Simulation summary

- monoclinic HfO$_2$ (P2$_1$/c), Pd incorporated on the Hf sublattice (PdHf), q = -3, S = 1/2, approximately C1 symmetry: PBEsol on HSE06 geometries summed spin population Σρ(Hf) 0.05 electrons, summed spin population Σρ(O) 0.28 electrons, summed spin population Σρ(Pd) 0.67 electrons
- SiO$_2$(101) (α-cristobalite, 4.9 single silanols/nm²), band of the Hf-Cl stretch of Cl bonded to Hf (one mode per cell) at the reacting site after the step O-HfCl3* + H → O-HfCl2* + HCl (earlier: HfCl4 binds at O-H and loses Cl as HCl), supercell cross-section 1.6 nm²: r²SCAN+rVV10 (remark: the product may have lower forms) average length of the stretching bonds 2.403 Å, interatomic force constant along the bond axis, from the Cartesian Hessian 10.1 eV/Å²